Calculated properties

clean Pt(111), ordered monolayer of the phosphonic acid C10H6F17O3P (R-PO(OH)2 → RPO3H* + ½ H2, R = 1H,1H,2H,2H-perfluorodecyl) by optB88-vdW on rev-vdW-DF2 geometries (remark: not checked against measurements; a small difference, which magnifies errors) → incremental reaction energy per added molecule (2.50 → 3.00 nm⁻², negative if exothermic) -2.6 eV, incremental reaction energy per added molecule (3.00 → 3.75 nm⁻², negative if exothermic) -2.0 eV
interfacial Mg at coincident Cu(111)/3C-SiC(-1-1-1) (C-terminated), solute substitution for Cu at a distance of 0.8 Å from the interface plane, one solute per 0.72 nm², 13:9 surface-cell coincidence, 13.9° rotation, strain on SiC -1.4% and -1.4% by r2SCAN meta-GGA (remark: not checked against measurements; an idealized interface, with no sites tried inside the SiC) → segregation energy from substitutional solution in bulk copper (negative when the solute is bound) -0.44 eV
an N dangling bond (backed by two Si) near the interface of Si3N4 on the polar faces of GaN, 5.4 Å into the amorphous Si3N4 from interface 1, the Ga face, (0001), of GaN against Si3N4 by r2SCAN meta-GGA (remark: one site in one model; the same calculation in HSE06 missed its lab check) → Fermi level position above the GaN VBM where the stable charge state changes between +1 and 0 0.81 eV, Fermi level position above the GaN VBM where the stable charge state changes between 0 and -1 1.35 eV
(0001) face of beta-Si<sub>3</sub>N<sub>4</sub> carrying 6.0 NH<sub>2</sub> sites and 6.0 NH sites per nm², band of the antisymmetric N-H stretch of NH2 bonded to Hf (one mode per cell) at the reacting site before the step N-HfCl2(NH2)* + NH3 → N-HfCl(NH2)2* + HCl (earlier: HfCl4 binds at N-H and loses Cl as HCl, then NH3 replaces the grafted group's Cl with NH2, releasing HCl), slab model with a cell area of 1.5 nm² by r2SCAN+rVV10 (remark: such values missed their lab check in r2SCAN+rVV10) → band position (harmonic approximation) 3523 cm⁻¹, anharmonicity-corrected wavenumber (Morse model) 3364 cm⁻¹, harmonic band position after H → D exchange 2592 cm⁻¹
GaN, Li<sub>i</sub>–Li<sub>Ga</sub> pair, minimum-energy configuration at every charge state by HSEsol (remark: not checked against measurements) → lowest principal elastic dipole moment at charge -1 and E<sub>F</sub> = E<sub>v</sub> (positive sign: defect expands the lattice) 3.6 eV, intermediate principal double-force moment of the defect (elastic dipole, positive = expansive), charge -1, Fermi level at the top of the valence band 4.2 eV, maximum eigenvalue of the elastic dipole tensor P<sub>ij</sub> for q = -1 and E<sub>F</sub> = E<sub>VBM</sub> (positive = expansive) 6.7 eV
Al grain-boundary diffusion in the Σ = 11 (113)[1-10] symmetric tilt GB of FCC Rh by GGA-PBEsol (remark: the same calculation in r2SCAN missed its lab check) → energy of Al in the substitutional position above its ground-state configuration there 0.00 eV, relative stability of the Al_Rh–V_Rh pair (energy above the most stable Al state there) 1.65 eV, relative stability of the Al interstitial/interstitialcy (energy above the lowest-energy Al state there) 2.75 eV
bare (001) surface of C54-TiSi<sub>2</sub>, surface Ti atom (bonded to 8 Si, and to C of the adsorbate; 0.1 Å above the adsorbate-free surface's top heavy atom) beside intact adsorbed BMe3, surface coverage 0.64 nm⁻² by RPBE ΔSCF on r2SCAN+rVV10 geometries (remark: its lab check passed, but had no case like this; the thin slab distorts; the surface is metastable, as it has a lower form; its calibration, in a metal, may not carry over; a bond of the surface opens) → Ti 2p3/2 binding energy (referenced to the Fermi level, calibrated to one measured line) 454.11 eV
a-SiOCN (11 at.% H, Si<sub>40</sub>O<sub>40</sub>N<sub>18</sub>C<sub>10</sub>H<sub>14</sub> supercell), reaction Si-N + CH3OH → Si-OCH3 + H-N of one molecule with one Si-N bond, Si–N scission at a site chosen as representative, 1.78 Å bond, target Si bound to 1 O, 2 N and 1 C, leaving-group N shared by 3 Si with its other bonds at 109° and 126° to the cleaved one by transition-state theory on r2SCAN+rVV10 (remark: not checked against measurements; the glass is a bond-switching model; the attacked bond doesn't fully break; a higher saddle may lie on the way; no tunnelling or back reaction) → log₁₀ A (pre-exponential factor A in s⁻¹, with zero-point correction, 900 °C) 12.6
amorphous oxide of In and Zn in the atomic ratio 1:5, O atom (bonded to 2 In and 3 Zn; to 2 In and 1 Zn without the defect; 3.03 Å from the defect) at an O vacancy holding one H (charge +1; as H on metal; the missing O was bonded to 1 In and 3 Zn; nearest metals Zn at 2.1 Å, Zn at 2.2 Å, Zn at 2.4 Å, In at 2.4 Å and Zn at 3.1 Å) by r2SCAN meta-GGA (remark: not checked against measurements; a learned potential made the glass; without the cell's charged background, about 0.2 eV higher per unit of positive charge; with the core hole its sign may differ) → O 1s BE shift (initial state only) vs. mean O BE of the defect-free film -0.06 eV, ΔE<sub>B</sub>(O 1s, initial state) with respect to the same site in the defect-free cell 0.22 eV
In at a Σ = 13 (510)[001] symmetric tilt GB in face-centred cubic Cu, Γ = 1/0.98 atoms/nm² by RPBE (remark: the same calculation in r2SCAN missed its lab check) → segregation energy at the most stable site, relative to a substitutional site in bulk Cu (negative = favorable segregation) -1.02 eV
one Ar atom on free-standing monolayer 1H-WS2 with a vacancy of one W and three of its S neighbours (cut from the upper face) by transition-state theory on rev-vdW-DF2 on r2SCAN+rVV10 geometries (remark: not checked against measurements; the defect has reconstructed, with an atom moved to another site; rough, by a factor of ten or more; no tunnelling) → log10 of the permeation rate per pore in s⁻¹ from the gas at 1 bar and 25 °C -60.0, log10 of the permeation rate per pore in s⁻¹ from the gas at 1 bar and 400 °C -23.2
O-covered CoSi<sub>2</sub>(111), Si-Co-Si trilayer terminated (12.8 O per nm², starting from the bare surface), in-plane supercell area: 1.10 nm2 by RPBE//r2SCAN+rVV10 (remark: a rebuilt layer, which a real surface needn't reach) → work function 4.84 eV, work function shift with respect to the unmodified surface -0.20 eV